- tetragonal NiRb₂F₅ (P4/mmm, no. 123): r2SCAN+U magnetic moment per atom 0.0 μB/atom